Calculations on Sc<sub>4</sub>CoIn<sub>3</sub> in P4/mmm, #123 with r2SCAN yield a spectral reflectance R(λ) at 450 nm of 51 %, a spectral reflectance R(λ) at 550 nm of 49 %, a spectral reflectance R(λ) at 633 nm of 47 % and a spectral reflectance R(λ) at 650 nm of 48 %.